DFT results

r2SCAN run on Fe₂CuGe₂ in No. 51, (013) surface finished: work function φ = 4.6 eV
r²SCAN+rVV10 run on zinc-blende AlAs in F-43m finished: theoretical band-gap energy = 1.8 eV; vs expt.: band gap 2.15 eV (zincblende, 298 K)
r2SCAN run on ErZnAsO in No. 129 finished: enthalpy of formation = -2.1 eV per atom
r²SCAN+rVV10 run on SnI₂Cl₂ in No. 15, (001) surface finished: surface energy per unit area = 0.1 J/m2
HSE06 run on orthorhombic SiS₂ finished: theoretical band-gap energy = 4.0 eV
HSE06 run on Na₁₀O₃Cl₄ in No. 139 finished: theoretical Eg (direct) = 3.57 eV
HSE06 run on marcasite-type RuP2 in Pnnm finished: total magnetic moment per atom = 0.0 μB/atom
r2SCAN run on BaMgSi in No. 129 finished: theoretical band-gap energy = 0.0 eV
r²SCAN+rVV10 run on Sr₃Al₂O₆ in No. 139 finished: bulk elastic modulus = 138 GPa
r²SCAN+U run on Fe₆Ti₄O₁₅ in No. 2 finished: theoretical Eg (direct) = 0.84 eV
r2SCAN run on Mg4Rh7As6 in Im-3m, (211) surface finished: surface energy per unit area = 1.2 J/m2
r2SCAN run on Al₂SiTe in No. 12, no spin finished: theoretical Eg (direct) = 1.09 eV